- monoclinic hafnia, Co incorporated on the Hf sublattice, charge -2, spin 3/2, about C1 symmetry, nucleus: Co with 6 O at 2.06 to 2.29 Å, part of the defect and with the most spin: HSE06 hybrid DFT (remark: transition-metal guests' couplings missed their lab check; the orbital term is left out, and may be large) isotropic ⁵⁹Co hyperfine coupling a -176 MHz, axial ⁵⁹Co hyperfine coupling b (A∥ = a + 2b) 16.0 MHz